Relaxed structures from a DFT study of O on As's site at the As core of the Frank partial of vacancy type in GaAs (F-43m)

They can include metastable forms and reference structures, such as a clean host or a free molecule. Learned potentials proposed many of the starting structures, and made any amorphous part.

The defect in the dipole's cell (As307Ga308O, charge +1), relaxed in r2SCAN:
616
Lattice="21.3215 -21.2769 -1.8854 20.0624 21.2769 1.9412 0 0 16.0337" pbc="T T T"
Ga 10.268 -3.615 -0.062
Ga 26.279 -11.04 0.049
As 26.289 -8.586 0.044
Ga 28.544 -7.64 0.031
Ga 7.859 -6.629 0.041
As 21.709 -5.306 0.048
As 28.522 -5.229 0.034
Ga 24.013 -4.545 0.042
As 7.907 -4.155 0.029
Ga 30.564 -3.901 0.045
Ga 3.347 -2.954 0.028
As 24.108 -2.111 0.036
Ga 29.557 -1.713 0.038
Ga 26.378 -1.235 0.022
As 3.497 -0.469 0.038
As 37.709 -0.361 0.049
As 19.104 -18.343 0.091
Ga 21.49 -17.577 0.095
As 21.574 -15.115 0.076
Ga 23.929 -14.334 0.072
Ga 16.94 -14.093 0.076
As 23.962 -11.873 0.059
As 16.994 -11.623 0.067
Ga 19.341 -10.943 0.065
Ga 12.428 -10.388 0.073
As 19.375 -8.492 0.058
As 12.44 -7.928 0.081
Ga 21.699 -7.752 0.053
As 33.072 -7.496 0.052
Ga 14.797 -7.332 0.068
Ga 35.269 -6.284 0.064
As 14.819 -4.88 0.077
Ga 17.183 -4.315 0.054
As 35.279 -3.753 0.057
Ga 37.635 -2.86 0.059
As 17.236 -1.896 0.075
Ga 19.558 -1.166 0.058
As 12.699 1.789 0.263
Ga 9.462 7.483 1.931
As 9.542 9.957 1.926
Ga 11.682 11.286 1.948
Ga 25.149 -7.769 2.05
As 8.965 -7.543 2.049
As 25.154 -5.319 2.044
As 11.32 -4.432 2.048
Ga 27.418 -4.402 2.034
As 4.513 -3.813 2.03
Ga 6.905 -3.128 2.036
As 27.738 -1.97 2.033
Ga 23.001 -1.249 2.043
As 7.204 -0.594 2.03
As 34.068 -0.315 2.042
Ga 4.814 0.331 2.013
Ga 31.879 0.988 2.029
As 23.001 1.179 2.038
Ga 25.311 1.951 2.029
Ga 18.496 2.101 2.048
As 4.933 2.828 1.995
As 32.157 3.475 2.02
Ga 7.301 3.651 2.012
Ga 34.541 4.032 2.023
O 11.877 4.443 2.019
As 25.308 4.359 2.022
As 18.569 4.528 2.029
Ga 27.653 4.932 2.019
Ga 13.742 5.077 2.032
Ga 20.854 5.309 2.019
As 7.305 6.2 1.958
As 34.648 6.522 2.011
As 27.726 7.367 2.005
As 13.987 7.511 1.972
As 20.85 7.746 1.993
Ga 30.104 7.872 2.007
Ga 16.249 8.511 1.983
Ga 23.165 8.486 1.996
As 30.123 10.333 1.997
As 23.187 10.929 1.984
As 16.268 10.969 1.965
Ga 25.527 11.612 1.988
Ga 18.581 11.837 1.973
As 25.559 14.061 1.976
As 18.62 14.3 1.961
Ga 20.963 15.096 1.968
As 21.037 17.559 1.959
As 22.68 -18.403 2.106
Ga 17.935 -17.489 2.094
As 25.106 -15.14 2.083
As 18.055 -15.007 2.08
Ga 20.415 -14.275 2.081
Ga 27.442 -14.276 2.077
As 20.473 -11.811 2.068
As 27.464 -11.783 2.066
As 13.543 -11.325 2.066
Ga 22.808 -11.043 2.064
Ga 15.892 -10.698 2.068
Ga 29.695 -10.663 2.062
As 22.838 -8.585 2.056
As 15.915 -8.24 2.063
As 29.767 -8.195 2.056
Ga 18.266 -7.61 2.061
Ga 11.314 -6.929 2.052
Ga 31.896 -6.815 2.059
As 18.29 -5.172 2.058
Ga 20.608 -4.449 2.052
As 31.895 -4.301 2.05
Ga 13.69 -3.909 2.056
Ga 34.056 -2.951 2.054
As 20.689 -2.012 2.05
As 13.612 -1.447 2.057
Ga 16.053 -1.047 2.054
Ga 38.948 0.453 2.051
As 16.213 1.335 2.075
Ga 10.903 4.344 3.734
As 8.657 2.875 3.939
As 10.692 6.829 3.909
As 19.967 20.875 3.947
As 12.444 -7.915 4.031
As 28.507 -5.202 4.047
As 14.815 -4.858 4.044
Ga 24.018 -4.547 4.05
Ga 3.351 -2.945 4.024
As 24.113 -2.113 4.047
As 17.23 -1.884 4.039
Ga 29.557 -1.71 4.021
Ga 19.553 -1.158 4.038
Ga 26.382 -1.238 4.046
As 3.505 -0.46 3.996
Ga 1.161 0.401 3.993
As 30.541 0.492 4.038
Ga 35.359 0.51 4.038
As 26.412 1.144 4.042
As 12.64 1.872 3.974
Ga 21.867 2.022 4.034
As 35.616 3.045 4.032
Ga 3.748 3.663 4.003
As 28.741 4.119 4.041
As 15.152 4.505 3.964
As 21.921 4.456 4.036
Ga 31.128 4.482 4.037
Ga 24.23 5.196 4.043
Ga 17.414 5.37 3.984
As 31.211 6.943 4.016
Ga 33.574 7.488 4.017
As 24.275 7.628 4.002
As 17.437 7.789 3.984
Ga 12.809 8.174 3.963
Ga 26.616 8.286 3.988
Ga 19.737 8.595 3.993
As 12.867 10.634 3.958
As 26.645 10.723 3.986
As 19.746 11.039 3.978
Ga 29.02 11.268 3.997
Ga 15.099 11.733 3.967
Ga 22.075 11.805 3.983
As 15.137 14.219 3.955
As 22.121 14.262 3.973
Ga 24.475 14.986 3.981
Ga 17.454 15.114 3.962
As 17.497 17.587 3.952
Ga 19.865 18.396 3.958
As 19.106 -18.344 4.103
Ga 21.493 -17.582 4.11
As 21.571 -15.118 4.09
Ga 23.923 -14.338 4.088
Ga 16.938 -14.1 4.081
As 23.954 -11.875 4.073
As 16.994 -11.63 4.068
Ga 26.267 -11.038 4.071
Ga 19.342 -10.946 4.071
Ga 12.435 -10.376 4.053
As 26.28 -8.582 4.06
As 19.377 -8.495 4.061
Ga 21.701 -7.754 4.06
Ga 28.52 -7.603 4.05
As 33.075 -7.493 4.065
Ga 14.798 -7.316 4.053
Ga 7.858 -6.622 4.053
Ga 35.271 -6.281 4.069
As 21.714 -5.308 4.053
Ga 17.181 -4.304 4.059
As 7.903 -4.143 4.053
Ga 30.562 -3.897 4.051
As 35.28 -3.751 4.057
Ga 10.264 -3.603 4.15
Ga 37.635 -2.857 4.066
As 37.709 -0.359 4.054
Ga 8.347 0.261 4.112
As 19.563 1.272 4.067
Ga 15.048 2.116 4.059
Ga 12.692 -0.543 4.255
As 10.36 -1.181 4.801
Ga 28.624 1.827 4.796
As 12.013 3.564 5.793
As 9.569 9.91 5.943
Ga 29.69 -10.646 6.036
As 15.912 -8.256 6.046
As 29.761 -8.183 6.05
As 4.475 -3.829 6.034
Ga 6.84 -3.123 6.034
As 20.666 -2.022 6.046
As 27.759 -1.967 6.049
Ga 22.982 -1.258 6.045
As 6.947 -0.572 6.012
Ga 4.675 0.368 6.018
Ga 31.939 0.868 6.04
As 22.953 1.169 6.036
Ga 25.234 1.911 6.032
As 4.994 2.847 5.991
As 32.155 3.411 6.03
Ga 7.43 3.686 5.968
Ga 34.527 4.022 6.035
As 25.35 4.342 6.025
As 18.472 4.545 6.032
Ga 13.988 5.058 5.995
Ga 27.679 5.065 6.023
Ga 20.787 5.301 6.026
As 7.33 6.209 5.968
As 34.645 6.513 6.024
Ga 9.535 7.402 5.955
As 14.008 7.495 5.957
As 27.712 7.464 6.011
As 20.852 7.741 5.996
Ga 30.108 7.892 6.013
Ga 16.254 8.512 5.983
Ga 23.168 8.486 6.002
As 30.132 10.349 6.004
As 23.187 10.929 5.989
As 16.28 10.97 5.97
Ga 11.681 11.289 5.961
Ga 25.532 11.596 5.995
Ga 18.588 11.841 5.98
As 25.562 14.052 5.986
As 18.624 14.303 5.968
Ga 20.967 15.1 5.973
As 21.042 17.563 5.962
As 22.705 -18.404 6.113
Ga 17.935 -17.49 6.103
As 25.115 -15.143 6.097
As 18.053 -15.008 6.089
Ga 20.412 -14.275 6.09
Ga 27.457 -14.3 6.093
As 20.47 -11.811 6.077
As 27.47 -11.796 6.073
As 13.532 -11.305 6.07
Ga 22.804 -11.042 6.076
Ga 15.889 -10.709 6.065
As 22.838 -8.584 6.066
Ga 25.147 -7.764 6.064
As 8.968 -7.561 6.054
Ga 18.263 -7.622 6.062
Ga 11.351 -7.076 6.062
Ga 31.893 -6.803 6.063
As 25.155 -5.315 6.056
As 18.29 -5.186 6.052
As 11.403 -4.643 6.055
Ga 20.606 -4.456 6.054
Ga 27.419 -4.397 6.057
As 31.891 -4.289 6.061
Ga 13.739 -4 6.079
Ga 34.07 -2.964 6.063
As 13.862 -1.553 6.138
Ga 16.213 -1.03 6.082
As 34.129 -0.345 6.051
Ga 38.957 0.451 6.059
As 16.117 1.373 6.125
Ga 18.435 2.12 6.074
As 10.344 -1.184 7.327
Ga 28.624 1.829 7.268
As 10.815 6.618 7.864
As 12.884 10.611 7.949
Ga 7.857 -6.626 8.049
As 14.85 -4.955 8.047
As 7.901 -4.15 8.027
Ga 10.267 -3.622 7.963
Ga 3.352 -2.947 8.039
As 24.115 -2.111 8.046
Ga 26.382 -1.232 8.038
As 3.504 -0.461 8.044
Ga 8.29 0.187 7.951
Ga 1.162 0.401 8.03
As 30.537 0.494 8.038
As 26.413 1.149 8.026
As 19.603 1.258 8.039
Ga 21.896 2.021 8.048
As 8.585 2.759 8.015
As 35.617 3.042 8.04
Ga 3.788 3.659 8.001
As 28.739 4.124 8.01
As 21.919 4.455 8.02
Ga 31.127 4.483 8.017
Ga 24.227 5.195 8.006
As 31.209 6.944 8.016
Ga 33.568 7.502 8.021
As 24.269 7.626 8.012
As 17.442 7.779 7.988
Ga 12.822 8.136 7.954
Ga 26.61 8.279 8.031
Ga 19.74 8.585 7.995
As 26.636 10.714 8.01
As 19.747 11.032 7.985
Ga 29.008 11.257 8.006
Ga 15.108 11.735 7.969
Ga 22.073 11.798 7.991
As 15.141 14.224 7.961
As 22.112 14.255 7.98
Ga 24.462 14.973 7.984
Ga 17.459 15.12 7.969
As 17.502 17.593 7.959
Ga 19.875 18.403 7.965
As 19.994 20.881 7.954
As 19.111 -18.342 8.109
Ga 21.503 -17.58 8.113
As 21.572 -15.116 8.097
Ga 23.924 -14.337 8.095
Ga 16.938 -14.095 8.089
As 23.956 -11.874 8.082
As 16.992 -11.627 8.074
Ga 26.272 -11.038 8.072
Ga 19.339 -10.946 8.078
Ga 12.425 -10.397 8.086
As 26.282 -8.583 8.069
As 19.375 -8.497 8.067
As 12.441 -7.939 8.09
Ga 21.698 -7.753 8.067
Ga 28.532 -7.624 8.066
As 33.077 -7.497 8.063
Ga 14.811 -7.389 8.059
Ga 35.273 -6.283 8.077
As 21.712 -5.308 8.058
As 28.512 -5.217 8.064
Ga 24.014 -4.544 8.057
Ga 17.201 -4.338 8.065
Ga 30.561 -3.899 8.069
As 35.281 -3.752 8.073
Ga 37.637 -2.858 8.076
As 17.272 -1.92 8.079
Ga 29.557 -1.71 8.057
Ga 19.584 -1.173 8.069
Ga 12.649 -0.626 8.073
As 37.711 -0.36 8.067
Ga 35.36 0.507 8.064
As 15.074 4.526 8.11
Ga 17.37 5.353 8.057
Ga 15.009 2.135 8.196
Ga 10.887 3.882 8.207
As 12.622 1.746 8.872
Ga 9.544 7.434 9.795
As 9.565 9.925 9.899
Ga 11.69 11.283 9.939
Ga 29.719 -10.712 10.049
Ga 13.724 -4.123 10.042
As 4.495 -3.833 10.044
Ga 6.882 -3.173 10.044
As 13.717 -1.714 10.023
As 7.151 -0.662 10.03
Ga 4.801 0.318 10.032
Ga 31.877 0.988 10.048
As 23.022 1.177 10.047
Ga 25.325 1.953 10.044
As 4.996 2.816 10.023
As 32.156 3.474 10.037
Ga 7.408 3.609 10.026
Ga 34.54 4.031 10.039
As 25.303 4.361 10.032
As 18.542 4.526 10.031
Ga 27.648 4.931 10.032
Ga 20.835 5.307 10.027
As 7.369 6.164 9.967
As 34.646 6.52 10.026
As 27.722 7.365 10.02
As 14.09 7.645 9.969
As 20.844 7.745 10.011
Ga 30.101 7.869 10.023
Ga 23.16 8.484 10.014
Ga 16.337 8.576 9.993
As 30.119 10.328 10.012
As 23.185 10.927 10
As 16.306 11.015 9.98
Ga 25.525 11.61 10.004
Ga 18.611 11.864 9.987
As 25.557 14.06 9.991
As 18.635 14.319 9.976
Ga 20.975 15.107 9.983
As 21.044 17.567 9.974
As 22.698 -18.406 10.122
Ga 17.933 -17.488 10.108
As 25.123 -15.149 10.093
As 18.05 -15.005 10.097
Ga 20.41 -14.274 10.098
Ga 27.468 -14.301 10.066
As 20.467 -11.81 10.086
As 27.475 -11.805 10.072
As 13.541 -11.331 10.08
Ga 22.801 -11.041 10.082
Ga 15.895 -10.718 10.082
As 22.832 -8.583 10.074
As 15.922 -8.269 10.072
As 29.778 -8.232 10.063
Ga 25.142 -7.764 10.069
As 8.951 -7.556 10.062
Ga 18.271 -7.63 10.074
Ga 11.303 -6.967 10.067
Ga 31.897 -6.828 10.07
As 25.149 -5.315 10.065
As 18.305 -5.195 10.067
As 11.318 -4.479 10.061
Ga 20.619 -4.458 10.066
Ga 27.412 -4.395 10.062
As 31.897 -4.311 10.067
Ga 34.056 -2.954 10.071
As 20.712 -2.022 10.059
As 27.735 -1.965 10.057
Ga 23.018 -1.25 10.057
Ga 16.108 -1.098 10.059
As 34.066 -0.317 10.059
Ga 38.951 0.453 10.068
As 16.283 1.294 10.059
Ga 18.553 2.1 10.051
Ga 13.972 5.262 10.169
As 11.573 4.737 10.707
As 12.774 1.501 11.36
As 10.836 6.857 11.779
As 12.444 -7.934 12.049
Ga 3.347 -2.957 12.043
As 17.275 -1.923 12.041
Ga 29.557 -1.715 12.036
Ga 19.586 -1.173 12.048
As 3.501 -0.472 12.017
Ga 1.161 0.399 12.013
Ga 21.898 2.021 12.044
Ga 15.106 2.106 11.989
As 35.615 3.044 12.047
Ga 3.778 3.653 12.018
As 21.919 4.456 12.042
Ga 17.476 5.35 12.05
As 31.207 6.939 12.032
Ga 33.57 7.484 12.033
As 24.269 7.626 12.02
As 17.441 7.776 12.015
Ga 12.892 8.247 11.96
Ga 26.61 8.28 12.004
Ga 19.738 8.588 12.021
As 12.888 10.68 11.966
As 26.637 10.715 12.002
As 19.746 11.033 11.998
Ga 29.011 11.257 12.012
Ga 15.125 11.756 11.983
Ga 22.073 11.798 12.003
As 15.146 14.233 11.971
As 22.114 14.254 11.99
Ga 24.465 14.971 11.998
Ga 17.463 15.122 11.979
As 17.502 17.592 11.968
Ga 19.87 18.4 11.974
As 19.972 20.878 11.963
As 19.104 -18.343 12.115
Ga 21.489 -17.581 12.117
As 21.573 -15.117 12.101
Ga 23.928 -14.339 12.095
Ga 16.935 -14.098 12.102
As 23.956 -11.875 12.084
As 16.99 -11.628 12.095
Ga 26.271 -11.041 12.071
Ga 19.338 -10.947 12.091
Ga 12.431 -10.389 12.07
As 26.282 -8.585 12.07
As 19.373 -8.496 12.085
Ga 21.697 -7.754 12.08
Ga 28.531 -7.626 12.057
As 33.075 -7.502 12.079
Ga 14.812 -7.378 12.077
Ga 7.851 -6.635 12.071
Ga 35.272 -6.283 12.086
As 21.711 -5.308 12.077
As 28.513 -5.22 12.06
As 14.847 -4.944 12.063
Ga 24.014 -4.546 12.071
Ga 17.2 -4.34 12.067
As 7.892 -4.161 12.074
Ga 30.562 -3.904 12.067
As 35.28 -3.753 12.074
Ga 37.636 -2.858 12.083
As 24.111 -2.112 12.071
Ga 26.379 -1.237 12.068
Ga 12.693 -0.826 12.057
As 37.709 -0.36 12.07
Ga 8.227 0.094 12.15
As 30.539 0.489 12.057
Ga 35.358 0.509 12.054
As 26.409 1.145 12.065
As 19.606 1.258 12.065
As 8.557 2.591 12.085
As 28.737 4.115 12.055
As 15.219 4.489 12.07
Ga 31.124 4.479 12.052
Ga 24.227 5.195 12.053
Ga 10.261 -3.653 12.166
Ga 11.024 2.974 12.292
As 10.342 -1.227 12.78
Ga 28.622 1.824 12.817
Ga 9.555 7.268 13.92
As 9.608 9.815 13.91
Ga 29.719 -10.71 14.028
As 29.779 -8.229 14.048
As 13.892 -1.622 14.022
Ga 4.667 0.344 14.046
As 4.984 2.824 14.034
As 32.153 3.41 14.046
As 25.348 4.341 14.039
Ga 27.677 5.061 14.037
As 7.334 6.142 13.954
As 34.643 6.513 14.042
As 13.978 7.472 13.993
As 27.709 7.46 14.027
As 20.852 7.738 14.025
Ga 30.104 7.888 14.03
Ga 16.238 8.493 14.011
Ga 23.168 8.484 14.025
As 30.126 10.343 14.02
As 23.184 10.925 14.01
As 16.272 10.958 13.991
Ga 11.685 11.275 13.972
Ga 25.528 11.588 14.014
Ga 18.583 11.833 13.999
As 25.555 14.042 14.005
As 18.62 14.297 13.986
Ga 20.962 15.093 13.991
As 21.038 17.557 13.979
As 22.679 -18.406 14.125
Ga 17.933 -17.488 14.118
As 25.116 -15.145 14.099
As 18.054 -15.006 14.106
Ga 20.414 -14.274 14.105
Ga 27.461 -14.295 14.085
As 20.471 -11.81 14.095
As 27.473 -11.8 14.07
As 13.531 -11.305 14.091
Ga 22.807 -11.042 14.089
Ga 15.887 -10.704 14.099
As 22.838 -8.584 14.083
As 15.908 -8.25 14.098
Ga 25.149 -7.767 14.076
As 8.965 -7.567 14.074
Ga 18.26 -7.621 14.088
Ga 11.35 -7.09 14.079
Ga 31.894 -6.817 14.077
As 25.155 -5.317 14.073
As 18.285 -5.185 14.086
As 11.407 -4.663 14.075
Ga 20.602 -4.456 14.079
Ga 27.422 -4.405 14.068
As 31.894 -4.3 14.074
Ga 13.753 -4.05 14.065
As 4.464 -3.845 14.055
Ga 6.83 -3.161 14.078
Ga 34.07 -2.968 14.079
As 20.662 -2.021 14.077
As 27.757 -1.973 14.065
Ga 22.978 -1.258 14.069
Ga 16.236 -1.061 14.055
As 6.927 -0.628 14.105
As 34.128 -0.347 14.068
Ga 38.956 0.45 14.076
Ga 31.938 0.867 14.057
As 22.948 1.169 14.063
As 16.159 1.34 14.054
Ga 25.231 1.911 14.056
Ga 18.467 2.106 14.05
Ga 7.422 3.612 14.083
Ga 34.525 4.022 14.05
As 18.526 4.532 14.079
Ga 14.04 5.022 14.104
Ga 20.825 5.298 14.055
As 12.117 3.422 14.474
As 10.369 -1.198 15.301
Ga 28.622 1.828 15.29
Ga 12.706 -0.585 15.873
Ga 8.351 0.235 15.978
Ga 1.157 0.398 16.05
As 26.409 1.147 16.048
Ga 3.748 3.657 16.012
As 28.737 4.124 16.027
As 21.938 4.451 16.05
Ga 31.126 4.483 16.034
Ga 24.241 5.192 16.029
As 10.713 6.792 15.997
As 31.208 6.944 16.034
Ga 33.568 7.502 16.04
As 24.273 7.623 16.031
As 17.429 7.783 16.02
Ga 12.823 8.165 15.999
Ga 26.612 8.277 16.049
Ga 19.733 8.588 16.02
As 12.87 10.624 15.979
As 26.636 10.711 16.028
As 19.74 11.031 16.006
Ga 29.007 11.253 16.025
Ga 15.101 11.734 15.989
Ga 22.068 11.794 16.012
As 15.137 14.221 15.98
As 22.104 14.248 15.999
Ga 24.454 14.962 16.003
Ga 17.455 15.116 15.987
As 17.5 17.59 15.977
Ga 19.872 18.399 15.983
As 19.991 20.878 15.972
As 30.536 0.492 16.056
Ga 35.359 0.508 16.08
As 19.57 1.264 16.066
Ga 21.873 2.018 16.071
Ga 15.087 2.096 16.11
As 8.651 2.858 16.132
As 35.616 3.042 16.055
Ga 17.429 5.367 16.097
As 15.167 4.492 16.153
Ga 10.879 4.339 16.371
